Simulation summary

Calculations on ordered HgSe₀.₅Te₀.₅ (R3m) (under biaxial strain of +4.5% in the (112̄0) plane, other dimensions fixed) with r2SCAN yield a strain energy Es of 36.50 meV per atom and a mean in-plane stress σ∥ (positive = tensile) of 3.599 GPa.